Computed values

Crystal & Space group & Theory & Result \\
\hline
Bi$_{2}$In$_{2}$S$_{5}$O & No. 1 & r²SCAN & mean distance from S to its 4 nearest neighbours 2.762 Å \\
ordered CuGaSe0.5S0.5Te & C2, #5 & HSE & mean distance from S to its 4 nearest neighbours 2.341 Å; mean distance from Se to its 4 nearest neighbours 2.488 Å \\
CdHg$_{2}$ZnTe$_{2}$S$_{2}$ & No. 38 & r²SCAN & mean distance from S to its 4 nearest neighbours 2.556 Å \\
Ag$_{3}$Co$_{3}$Se$_{5}$S & No. 8 & r²SCAN & mean distance from S to its 4 nearest neighbours 2.316 Å; mean distance from Se to its 4 nearest neighbours 2.400 Å \\
Mg2HgZnTe3S & Cm & r²SCAN & mean distance from S to its 4 nearest neighbours 2.499 Å; mean distance from Te to its 4 nearest neighbours 2.765 Å \\
Cu$_{2}$In$_{2}$TeS$_{3}$ & No. 5 & GGA-PBEsol & mean distance from S to its 4 nearest neighbours 2.400 Å; mean distance from Te to its 4 nearest neighbours 2.659 Å \\
MgCdZn$_{2}$TeS$_{3}$ & No. 8 & r²SCAN & mean distance from S to its 4 nearest neighbours 2.446 Å; mean distance from Te to its 4 nearest neighbours 2.674 Å \\